Computed values

compound & space group & case & method & result \\
\hline
BaIrZnGa2 & P4/mmm & (001) surface, ending in half a plane of BaZn over IrGa2 & DFT (r2SCAN) & outward shift δz of outer Ba atoms with respect to mid-slab 0.02 angstrom; outward shift δz of outer Zn atoms with respect to mid-slab 0.07 angstrom \\
Zr5Al3 & I4/mcm & (100) surface, ending in Zr over Al & DFT (r2SCAN) & outward shift δz of outer Zr atoms with respect to mid-slab -0.26 angstrom \\
C8H6Br2CdN4 & Cmcm & (011) surface, ending in 2 H over 4 H & r2SCAN+rVV10 & outward shift δz of outer H atoms with respect to mid-slab -0.27 angstrom \\
tetragonal calcium manganese silicide CaMnSi & #129 & (001) surface plane, top layer Ca, then Si & DFT (r2SCAN) & outward shift δz of outer Ca atoms with respect to mid-slab -0.03 angstrom \\